First-principles data

1. La2AlSb4 in P-4m2: r²SCAN+rVV10 Al quadrupolar coupling constant CQ (absolute value) 0.687 MHz, highest nuclear quadrupole resonance frequency of aluminum 0.206 MHz
2. InGaHfF6 in C2, No. 5: DFT (r2SCAN) Ga quadrupolar coupling constant CQ (absolute value) 17.9 MHz, highest nuclear quadrupole resonance frequency of gallium 10.1 MHz, principal component of the electric field gradient at the hafnium site 13.4 ×10²¹ V/m², EFG asymmetry parameter η at the Hf site 0.03, Hf quadrupolar coupling constant CQ (absolute value) 1094 MHz, highest nuclear quadrupole resonance frequency of hafnium 234 MHz
3. EuLuPd2 in P4/mmm, No. 123: DFT (r2SCAN) Lu quadrupolar coupling constant CQ (absolute value) 693 MHz, highest nuclear quadrupole resonance frequency of lutetium 149 MHz, principal component of the electric field gradient at the palladium site -0.79 ×10²¹ V/m², EFG asymmetry parameter η at the Pd site 0.00, Pd quadrupolar coupling constant CQ (absolute value) 12.5 MHz, highest nuclear quadrupole resonance frequency of palladium 3.76 MHz
4. Ca2MnGaS5 in Cmc21, No. 36: DFT (r2SCAN) Ga quadrupolar coupling constant CQ (absolute value) 17.5 MHz, highest nuclear quadrupole resonance frequency of gallium 9.39 MHz
5. Cs6PdSb2 in R-3m: r²SCAN+rVV10 Sb quadrupolar coupling constant CQ (absolute value) 75.0 MHz, highest nuclear quadrupole resonance frequency of antimony 22.5 MHz
6. Sm3CoGaS7 in P63: DFT (r2SCAN) Ga quadrupolar coupling constant CQ (absolute value) 1.12 MHz, highest nuclear quadrupole resonance frequency of gallium 0.564 MHz
7. RbGe3TaO9 in P-6c2: DFT (r2SCAN) Ge quadrupolar coupling constant CQ (absolute value) 24.4 MHz, highest nuclear quadrupole resonance frequency of germanium 4.02 MHz, principal component of the electric field gradient at the tantalum site -6.18 ×10²¹ V/m², EFG asymmetry parameter η at the Ta site 0.00, Ta quadrupolar coupling constant CQ (absolute value) 473 MHz, highest nuclear quadrupole resonance frequency of tantalum 101 MHz
8. RbNiRhCl6 in P312, No. 149: r²SCAN+U+rVV10 Cl quadrupolar coupling constant CQ (absolute value) 31.5 MHz, highest nuclear quadrupole resonance frequency of chlorine 17.7 MHz
9. Li2Ba2Pb7(P4O13)2(P2O7)2 in P-1: DFT (r2SCAN) Ba quadrupolar coupling constant CQ (absolute value) 45.9 MHz, highest nuclear quadrupole resonance frequency of barium 23.6 MHz
10. Ca3N in P63/mcm: r²SCAN+rVV10 N quadrupolar coupling constant CQ (absolute value) 1.30 MHz, highest nuclear quadrupole resonance frequency of nitrogen 0.972 MHz
11. Ca2(AsO4)Cl in Pbcm, No. 57: DFT (r2SCAN) Cl quadrupolar coupling constant CQ (absolute value) 9.15 MHz, highest nuclear quadrupole resonance frequency of chlorine 4.62 MHz
12. SrCuAl3 in I4mm, No. 107: DFT (r2SCAN) Cu quadrupolar coupling constant CQ (absolute value) 3.90 MHz, highest nuclear quadrupole resonance frequency of copper 1.95 MHz
13. C21H14N2OS in P-1, No. 2: r²SCAN+rVV10 S quadrupolar coupling constant CQ (absolute value) 28.0 MHz, highest nuclear quadrupole resonance frequency of sulfur 14.5 MHz
14. Ti3TaMo in C2/m, No. 12: DFT (r2SCAN) Mo quadrupolar coupling constant CQ (absolute value) 3.21 MHz, highest nuclear quadrupole resonance frequency of molybdenum 0.962 MHz
15. CsKZrSe3 in C2/c, No. 15: r²SCAN+rVV10 K quadrupolar coupling constant CQ (absolute value) 1.65 MHz, highest nuclear quadrupole resonance frequency of potassium 0.900 MHz, principal component of the electric field gradient at the zirconium site -3.91 ×10²¹ V/m², EFG asymmetry parameter η at the Zr site 0.43, Zr quadrupolar coupling constant CQ (absolute value) 16.7 MHz, highest nuclear quadrupole resonance frequency of zirconium 4.83 MHz
16. Am2O2Cl in P-3m1, No. 164: DFT (r2SCAN) Cl quadrupolar coupling constant CQ (absolute value) 3.97 MHz, highest nuclear quadrupole resonance frequency of chlorine 1.98 MHz